According to r²SCAN, Ti3CuAl2C (Fd-3m, #227) has a mean atomic volume of 13.6 A^3/atom.